DFT results

According to DFT-r2SCAN, Sc$_2$(SeO$_3$)$_3$ [No. 176] has an ion-clamped dielectric constant of 3.23, an ionic dielectric constant of 4.77, a refractive index n of 1.80, a Δn of 0.080, a R (below E$_g$) of 0.081 and an optical polarizability of 22.7 Å³ per formula unit.

At the HSE06+SOC level, electrons in GaRhF$_6$ [No. 148] shows a Seebeck coefficient (1e+18 cm⁻³ doping, 600 K) of -776 uV/K, a Seebeck coefficient (1e+19 cm⁻³ doping, 600 K) of -578 uV/K, a Seebeck coefficient (1e+20 cm⁻³ doping, 600 K) of -380 uV/K and a Seebeck coefficient (1e+21 cm⁻³ doping, 600 K) of -189 uV/K.

According to DFT-PBEsol, Ti$_5$Ge$_4$ [No. 62] has a critical temperature T$_c$ (Coulomb pseudopotential μ* = 0.10) of 0.00 K and a critical temperature T$_c$ (Coulomb pseudopotential μ* = 0.16) of 0.00 K.

At the r²SCAN+rVV10 level, Al$_2$Se$_3$ [No. 156] (at 300 K) shows a median velocity of phonons carrying heat along the best-conducting direction of 2.1 km/s and a median lifetime of heat-carrying phonons along the direction of highest thermal conductivity of 11 ps.

According to r²SCAN+SOC, holes in BaSrGeO$_4$ [No. 19] (remark: The holes are so heavy that they may hop rather than move in bands, which the calculation assumes) has a Seebeck coefficient (1e+18 cm⁻³ doping, 300 K) of 744 uV/K, a Seebeck coefficient (1e+19 cm⁻³ doping, 300 K) of 546 uV/K, a Seebeck coefficient (1e+20 cm⁻³ doping, 300 K) of 348 uV/K and a Seebeck coefficient (1e+21 cm⁻³ doping, 300 K) of 156 uV/K.

According to DFT-r2SCAN, VIrSn [No. 216] (remark: signs depend on the cell's orientation) has a Pockels coefficient r$_{41}$ of -1.91 pm/V.

According to DFT-r2SCAN, CaCrO$_4$ [No. 141] (at 300 K) has a frequency below which phonons contribute 50% of κ$_L$ in 100 nm grains of 84 cm⁻¹ and a frequency below which phonons contribute 90% of κ$_L$ in 100 nm grains of 201 cm⁻¹.

At the DFT-r2SCAN level, Ba$_2$Ti$_4$O$_9$F$_2$ [No. 12] shows an ion-clamped dielectric constant of 4.74, an ionic dielectric constant of 35.4, a refractive index n of 2.18, a Δn of 0.112, a R (below E$_g$) of 0.137 and an optical polarizability of 28.7 Å³ per formula unit.